First-principles data

DD-PBE0 on HSE06 geometries gives the point defect Ta_Si in Si-I (charge -1, spin 1, about Td symmetry, nucleus: Si with 4 Si at 2.34 to 2.36 Å, 3.89 Å from the atom with the most spin, mean of 12 alike) (remark: the isotropic part lacks core polarization) an isotropic ²⁹Si hyperfine coupling a of -28.0 MHz and an axial ²⁹Si hyperfine coupling b (A∥ = a + 2b) of -0.65 MHz.